Simulation summary

formula & space group & case & method & remark & result \\
\hline
GaInO$_{4}$Zn & P2/m, No. 10 & (Li$_{\mathrm{Zn}}$ + v$_{\mathrm{O}}$) complex, ordered cation arrangement, O site bonded to 3 In and 1 Zn at 2.12 Å on average, net magnetization 1 μB (q = 0), 0 μB (q = -1) & HSE06 & one charge is never the lowest (negative U); such energies were too low in their lab check & vertical photoionization energy for electron emission from charge state -1 1.14 eV; classical (Franck-Condon) emission energy for radiative hole capture at charge -1 1.88 eV \\
amorphous In-Zn oxide (In:Zn = 1:3) & - & In atom (neighbours O at 2.12, 2.16, 2.22, 2.23, 2.32 and 2.40 Å; nearest metal Zn at 3.01 Å), defect-free, quenched sample 1 & r2SCAN ΔSCF & not checked against measurements; a learned potential made the glass & In 3d core-level binding energy shift relative to the In average in the defect-free film 0.26 eV \\
TiN (100), bare & - & MoO2Br2 adsorbed, slab cell with a surface area of 1.16 nm² & RPBE//r2SCAN+rVV10 & not checked against measurements & E$_{ads}$ of the molecule (negative = bound) -2.40 eV \\
the reaction Al(C2H5)Cl* → Al(C2H5)* + Cl* on Al-terminated γ-TiAl(110) & - & - & rev-vdW-DF2 & this method missed its lab check & activation energy from the adsorbed reactant 0.17 eV \\